| Crystal | Symmetry | System | Theory | Remark | Surface energy γ [J m⁻²] |
|---|---|---|---|---|---|
| PbGe51 | P1 | (-111) surface | r2SCAN | - | 1.00 |
| CsNO2 | P3121 | (01-12) surface | r2SCAN | perhaps lowered by a distortion | 0.15 |
| Al3VO6 | R3 | (2-1-13) surface | r2SCAN+U | - | 1.95 |
| LiBa₃Cu₂Se₃F₃(100) surface | Pmmn | - | r2SCAN | - | 0.56 |